Task: estimate the r2SCAN+rVV10 result for HfF4 on clean Co(0001) (1.19 intact molecules per nm²) (remark: this method missed its lab check).
Answer: electronic adsorption energy ΔE_ads, exothermic negative -0.91 eV

Q: What does LAK give for N on O's site in a stack of monoclinic HfO2(010) between TiN(001) electrodes (2.1 Å from the electrode's outer plane at interface 1, at a site bonded to 3 Hf + 1 Ti, 9.4×10¹³ per cm²) (remark: one site in one model; includes another atom's leaving its site; includes a wider rearrangement of the stack; not checked against measurements)?
A: The defect formation energy for electrons exchanged with the electrode Fermi level, with respect to N2 and O2 molecules is 1.53 eV.

Q: What does RPBE-D3//r2SCAN+rVV10 give for AlCl3 adsorbed on Si(111), with one Cl on each top Si atom (coverage 0.87 per nm², intact) (remark: not checked against measurements)?
A: The binding energy relative to ½ Al2Cl6 (negative = more stable than ½ Al2Cl6) is 0.27 eV.

Q: What does r2SCAN-D4/SMD//B3LYP-D4 give for the aqueous cleavage of the Si-O bond of Si-OH at a corner of the cage Si4O6, whose other corners bear H (a cluster model of SiO2) by HF (extra explicit waters: 3, etchant: 1 M, mechanism: associative) (remark: this method missed its lab check)?
A: The reactant-complex free energy at 25 °C, referenced to the free reactants is 18.3 kJ/mol, the G_rel of the 1st TS (forming Si–F bond, 25 °C, zero at separated reactants) is 37.8 kJ/mol, the free-energy difference at 25 °C (first intermediate, an adduct, minus separated reactants) is 18.5 kJ/mol, the G(TS2) − G(separated reactants) for H transfer at 25 °C is 20.1 kJ/mol, the Gibbs energy ΔG of the 2nd intermediate (addition complex) relative to the infinitely separated reactants at 25 °C is 15.2 kJ/mol and the ΔG(isolated reactants → TS3) at 25 °C with the Si-O bond forming in TS3 is 32.7 kJ/mol.